Ga2SrSi2O8 (space group No. 15), Ag interstitial (Ag_i); DFT (r2SCAN); binding energy of an extra silver atom to the host lattice: -3.35 eV; change in the cell's net magnetic moment due to a single silver interstitial: 0.00 Bohr magnetons
ordered Mg0.75Cd0.25Te (space group No. 115), Ag interstitial (Ag_i); r2SCAN+rVV10 (remark: may include the filling of a band); binding energy of an extra silver atom to the host lattice: -2.05 eV
SmCsSiS4 (space group No. 19), Ag interstitial (Ag_i); r2SCAN+rVV10 (remark: may include the filling of a band); binding energy of an extra silver atom to the host lattice: -2.52 eV
6H-Ta2Ba4O9 (space group No. 176), Ag interstitial (Ag_i); DFT (r2SCAN); binding energy of an extra silver atom to the host lattice: -2.92 eV; relaxation volume of one Ag interstitial: 8.6 Å^3; change in the cell's net magnetic moment due to a single silver interstitial: 1 Bohr magnetons
Sn2Zn2Sb3P (space group No. 5), Ag interstitial (Ag_i); r2SCAN+rVV10 (remark: may include the filling of a band); binding energy of an extra silver atom to the host lattice: -1.55 eV
orthorhombic W3Lu2O12, Ag interstitial (Ag_i); DFT (r2SCAN); binding energy of an extra silver atom to the host lattice: -2.55 eV; relaxation volume of one Ag interstitial: 2.0 Å^3; change in the cell's net magnetic moment due to a single silver interstitial: 1 Bohr magnetons
WGd2O6 (space group No. 19), Ag interstitial (Ag_i); DFT (r2SCAN); binding energy of an extra silver atom to the host lattice: -3.45 eV; relaxation volume of one Ag interstitial: 10.9 Å^3; change in the cell's net magnetic moment due to a single silver interstitial: 1 Bohr magnetons
ordered Mg0.8Cd0.2Te (space group No. 156), Ag interstitial (Ag_i); r2SCAN+rVV10 (remark: may include the filling of a band); binding energy of an extra silver atom to the host lattice: -1.76 eV
Hf3GeN (space group No. 63), Ag interstitial (Ag_i); DFT (r2SCAN) (remark: with the framework broken); binding energy of an extra silver atom to the host lattice: -6.16 eV
ordered Hg0.25Zn0.75O (space group No. 31), Ag interstitial (Ag_i); DFT (r2SCAN) (remark: may include the filling of a band, with the framework broken); binding energy of an extra silver atom to the host lattice: -2.16 eV
α-SrSiO3 (space group C2/c), interstitial Ag; DFT (r2SCAN); binding energy of an extra silver atom to the host lattice: -3.11 eV; relaxation volume of one Ag interstitial: 11.5 Å^3; change in the cell's net magnetic moment due to a single silver interstitial: 1 Bohr magnetons
Al2SrO4 (space group No. 173), Ag interstitial (Ag_i); DFT (r2SCAN); binding energy of an extra silver atom to the host lattice: -3.15 eV; relaxation volume of one Ag interstitial: 5.5 Å^3; change in the cell's net magnetic moment due to a single silver interstitial: 1 Bohr magnetons